First-principles data

| formula | space group | method | calculated E$_{g}$ [eV] |
|---|---|---|---|
| ZnHf$_{6}$N$_{3}$ | P2$_{1}$/m, monoclinic | r²SCAN | 0.00 |